Calculated properties

formula; symmetry; case; functional; result; lab value
CsScO₂; #122; -; G0W0 from r2SCAN; "minimum direct gap from r²SCAN-based G₀W₀ 5.95 eV; energy difference between the lowest direct and fundamental quasiparticle gaps (G₀W₀, r²SCAN starting point) 0.00 eV"; -
TiGe₂TeF₆; #38; -; r2SCAN+D4; net spin moment 0.00 μB per atom; -
LiMnAs; #129; -; HSE06 hybrid DFT; calculated E_g 1.38 eV; -
RbLiI₂; #33; -; DD-r2SCANH with spin-orbit coupling; calculated E_g 5.99 eV; -
Hf₃Tc₃BeGe₂; #189; -; GGA-PBEsol; net spin moment 0.00 μB per atom; -
Ti₆IrPb; #200; -; GGA-PBEsol; "clean-limit coherence length 39 nm; product λ⟨ω²⟩ of EPC constant and mean square phonon frequency 202 meV²; superconducting gap anisotropy on the Fermi surface 56 %; λ_L (clean limit) 100 nm; logarithmic average phonon frequency ω_log 11.7 meV"; -
LiTlHPO3; C2; -; r2SCAN+rVV10; calculated smallest direct band-gap energy E_g,dir 4.56 eV; -
RbSbF4; P21/m; -; r2SCAN meta-GGA; net spin moment 0.00 μB per atom; -
Ba4Bi2O; I4mm; -; HSE06 hybrid DFT; calculated smallest direct band-gap energy E_g,dir 1.07 eV; -
PdPtCuGa; P4/nmm; -; GGA-PBEsol; "density 13.22 g/cm3; Fermi-level density of states 0.26 per eV per atom"; -
Na₂LiF₃; #15; -; GGA-PBEsol; formation energy per atom -2.75 eV/atom; -
CsLuO₂; #122; -; HSE06, on the structure from r2SCAN, of the electrons alone, at long wavelengths; "n (HSE06) 1.731; HSE06 birefringence 0.026"; -
LaCuCd; P-62m; (11-21) surface; GGA-PBEsol; surface energy 0.99 J m⁻²; -
PaNS; #129; -; r2SCAN+D4; net spin moment 0.00 μB per atom; -
SrRh3B2; P6/mmm; -; GGA-PBEsol; net spin moment 0.00 μB per atom; -
Ba₃YSb₂O₉; #71; -; r2SCAN meta-GGA; calculated E_g 2.31 eV; -
Hg₂Ge₂O₅; #5; -; HSE06 hybrid DFT; calculated smallest direct band-gap energy E_g,dir 3.97 eV; -
CuI; #129; -; optB86b-vdW; "density 6.04 g/cm3; E_compound − E_competing phases 31 meV/atom"; CuI (cubic, F-43m): density = 5.62 g/cm³
SrMgBiH; #156; temperature: 600, doping: 20; r2SCAN meta-GGA; calculated band gap with SOC (negative for band overlap) 1.38 eV; -
orthorhombic PdS₂; -; -; r2SCAN meta-GGA; "high-frequency dielectric constant ε_∞ 11.18; lowest optic-mode frequency ω_opt,min 21 cm⁻¹; ω_max(Γ) with LO–TO splitting 475 cm⁻¹; maximum principal refractive index n_max 3.77; average Born effective charge of Pd -0.36 e"; -
W2Te3O15; R-3c; element: Te; r2SCAN, harmonic; RMS displacement of Te along one axis at 298 K (r2SCAN) 0.05 Å; -
Zr₂N; #136; -; r2SCAN meta-GGA; ρ(300 K) 27.5 μΩ·cm; -
HfP; #225; -; r2SCAN meta-GGA; net spin moment 0.00 μB per atom; -
Nb2O5; Pmm2; no spin; r2SCAN meta-GGA; "density 4.46 g/cm3; E_coh 6.66 eV/atom"; Nb2O5 (phase not stated): density = 4.55 g/cm³, cohesive energy = 6.85 eV per atom (atomization enthalpy at 298 K, from measured heats, thermochemical cycle)
RbNaNb2O6; Amm2; -; r2SCAN meta-GGA; formation energy per atom -2.71 eV/atom; -
Ac₃AlN; #127; -; r2SCAN meta-GGA; formation energy per atom -0.69 eV/atom; -
Au₅Cd; #155; -; r2SCAN meta-GGA; V/N 17.9 Å3/atom; -
Lu₃Ir₂Ge₃; #63; -; r2SCAN, from the optical spectrum; free-carrier plasma energy 3.20 eV; -
Li₄Ba; #139; -; r2SCAN meta-GGA; "density 1.72 g/cm3; E_compound − E_competing phases 38 meV/atom; Fermi-level density of states 0.55 per eV per atom"; -
CsAuTe; Pmma; temperature: 600, doping: 20; r2SCAN meta-GGA; hole power factor ratio, most favourable axis to randomly oriented grains 2.06; -
Sc₃Ru₃SiAs₂; #189; -; GGA-PBEsol; "electron-phonon resistivity at 300 K along the direction of highest conductivity 7.55 μΩ·cm; ratio of the largest to the smallest principal resistivity 25.63; resistivity due to phonon scattering at 77 K, calculated with Ziman's formula 3.48 μΩ·cm; phonon-limited temperature coefficient of resistivity α (300 K) 0.364 % per K; Drude transport lifetime τ_tr at T = 300 K 15.9 fs; plasma frequency (PBEsol) 3.83 eV"; -
CuCd₂InSe₄; #121; -; r2SCAN+rVV10; CBM effective mass 0.06 m_0; -